formula; space group; case; functional; remark; result
excess boron atom in a-Ta4N5; -; mean of the model structures; r2SCAN meta-GGA; "not checked against measurements; a most stable site has a host atom moved to another place, and a lower one may have been missed; the chain of hops may not join up in DFT; a learned potential made the glass"; zero-point correction to the activation energy of diffusion -0.05 eV
amorphous In-Ga-Zn-O (In:Ga:Zn = 1:1:4); -; O atom (neighbours Zn at 1.91 Å (which has 4 O), Zn at 2.00 Å (4 O), Zn at 2.11 Å (4 O), In at 2.16 Å (6 O)), melt-quench model no. 5, without defects, 1 eV smearing, energy calibration from the experimental ZnO peak position; LAK with a full core hole on r2SCAN geometries; "such values missed their lab check; a learned potential made the glass"; "onset of the O K-edge absorption (where the cross-section reaches 0.25 Mb) 532.07 eV; centroid of the O K-edge absorption (over 528 to 548 eV) 538.45 eV; peak energy of the O K-edge absorption (the only peak) 534.3 eV"
ordered Hf0.5Zr0.5O2; Pc; N_O-Mg_Hf, polar orthorhombic phase, Hf and Zr in alternate (001) planes, charge +2, spin 1/2, on the O site with 2 Hf and 1 Zr at a mean 2.11 Å, about C1 symmetry, nucleus: N with 2 O at 1.34 to 1.36 Å, 1 Mg at 2.30 Å and 1 Hf at 2.31 Å, part of the defect and with the most spin; HSE06 hybrid DFT; -; "isotropic ¹⁴N hyperfine coupling a 36.0 MHz; axial ¹⁴N hyperfine coupling b (A∥ = a + 2b) 36.8 MHz; quadrupole coupling eQVzz/h of ¹⁴N 4.67 MHz; field-gradient asymmetry η 0.35; net spin on the atom (in its Voronoi cell) 0.599 electrons; net s spin on the atom (in its PAW sphere) 0.020 electrons"
amorphous In-Ga oxide (In:Ga = 2:1); -; "O atom (bonded to 4 In; 3.86 Å from the defect) at interstitial H (charge -1; as a hydroxyl; nearest metals In at 2.5 Å, In at 2.6 Å, In at 2.7 Å, Ga at 2.8 Å and Ga at 3.1 Å)"; r2SCAN meta-GGA; "not checked against measurements; a learned potential made the glass; metals trap two of the electrons, and in HSE06 such forms are almost never as stable as charge +1; includes a lasting rearrangement of the glass; without the cell's charged background, about 0.2 eV higher per unit of positive charge; with the core hole its sign may differ"; "initial-state O 1s binding-energy shift (relative to its element's mean in the defect-free film) 0.58 eV; initial-state O 1s binding-energy shift (relative to the same atom without the defect) -0.01 eV"